Compound; Symmetry; Case; Functional; Remark; Result
scandium vanadium oxide Sc2V3O8; C2/m, No. 12; (100) face, t_film = 14.9 Å; HSE06; doubtful: it includes the strain energy of another functional's geometry; surface energy γ 1.69 J m-2
Au4CuGa intermetallic; Cmmm, No. 65; (010) face, t_film = 10.9 Å; r2SCAN; -; surface energy γ 0.87 J m-2
Ga5P4Sb; R3m, No. 160; As substituting for P (site 2 of 4), site fraction 1/16; HSEsol; -; "computed largest energy gap near the Fermi level 0.576 eV; computed E_LUMO − E_HOMO 0.576 eV"
hafnium germanide HfGe2; C2/c, No. 15; Al substituting for Ge (6-fold site), site fraction 1/20; HSE06; -; near-Fermi-level density of states (DOS, window half-width ≈ 0.4 eV) 0.207 states/eV per atom
Cd3ZnSe3Te; Pm; neutral Se vacancy (site 1 of 3), 32-atom cell, from the pure elements; r2SCAN+D3(BJ)-ATM; -; defect formation enthalpy ΔH_f 3.14 eV
Sc8As4S3; C2/m, No. 12; -; PBEsol; -; ΔH_f -1.56 eV per atom
V5W11 intermetallic; P4/mmm, No. 123; neutral vanadium-site vacancy (site 1 of 3), in the vanadium-rich limit, using a cell of 32 atoms; PBEsol; -; defect formation enthalpy ΔH_f 4.34 eV
Nb6Mn5Ru intermetallic; Immm, No. 71; (001) face, t_film = 19.4 Å; r2SCAN; -; work function 4.43 eV
Li8Rh4AlGa3 intermetallic; P-43m, No. 215; -; LAK; -; ΔH_f -0.49 eV per atom
Al2PAs; P-1, No. 2; -; r2SCAN; -; near-Fermi-level density of states (DOS, window half-width ≈ 0.4 eV) 0.167 states/eV per atom
strontium nickel hydride SrNiH6; R-3m, No. 166; -; PBEsol; -; "computed largest energy gap near the Fermi level 1.720 eV; computed E_LUMO − E_HOMO 1.720 eV"
magnesium lead tin selenide Mg2PbSnSe4; Pmm2, No. 25; neutral antisite Pb on the Sn sublattice, 32-atom host supercell, chemical potentials taken from the elemental phases; rVV10; doubtful: it includes the strain energy of another functional's geometry; defect formation enthalpy ΔH_f -0.18 eV
iron germanide Fe13Ge3; Pm-3m, No. 221; Mn substituting for Ge, site fraction 1/6; PBEsol; -; "near-Fermi-level density of states (DOS, window half-width ≈ 0.4 eV) 0.993 states/eV per atom; spin polarization ratio near the Fermi energy 8.61 %; total spin moment per cell 51.13 Bohr magnetons; maximum local spin moment 2.480 Bohr magnetons"
SrCa3Zn intermetallic; Cm, No. 8; -; PBEsol; -; computed band gap 0.00 eV
SrAg2SbAs; P4/nmm, No. 129; (100) face, t_film = 4.6 Å; MS1; doubtful; near-Fermi-level density of states (DOS, window half-width ≈ 0.2 eV) 0.491 states/eV per atom
nickel nitride Ni8N; Fm-3m, No. 225; (111) face, t_film = 4.1 Å; r2SCAN+rVV10; -; surface energy γ 2.45 J m-2